First-principles data

We ran r2SCAN on PtV2Si2 in P4/mbm and found that its atomic volume is 14 Å3/atom.